DFT results

Formula; Space group; Case; Method; Lattice thermal conductivity (a) [W/(m K)]; Lattice thermal conductivity (b) [W/(m K)]; Lattice thermal conductivity (c) [W/(m K)]
tetragonal Al2GeTe; I-42d; at 300 K; r2SCAN+rVV10; 24; 24; 22